Formula	Theory	Remark	n-type Schottky barrier height [eV]	p-type Schottky barrier height [eV]
RhSi/N-terminated diamond(100) Schottky contact	r2SCAN with HSE06 band edges	this method failed its lab check	3.07	2.23
Pb(110)/α-In₂Se₃ monolayer (octahedral In down) junction	r2SCAN+rVV10 with HSE06 band edges	this method failed a lab check: a barrier's change between two contacts, against spectra	-0.488	2.026